First-principles data

We ran optB88-vdW on the neutral point defect V_Ta in C2 N2 Ta1 Zr3 [R-3m] (32-site supercell) and found that its electronic DOS in a window of about ±0.4 eV centered on the Fermi energy is 0.259 states/eV per atom.
When the point defect Ga_Si in C5 Mo4 Si1 W2 [P3m1] (1 out of 4) is calculated with r²SCAN, the substitutional energy is 0.11 eV.